First-principles data

Crystal & Space group & Case & Method & Remark & Density of states within about 0.2 eV of the Fermi level [states/eV per atom] \\
\hline
tetragonal AuCuIn$_{4}$ (101) surface & P4/mmm & 14.8 Å thick film & DFT-HSE06 & - & 0.341 \\
tetragonal Ta$_{2}$MoPd (110) surface & P4/mmm & 11.4 Å thick film & DFT-PBEsol & doubtful & 0.743 \\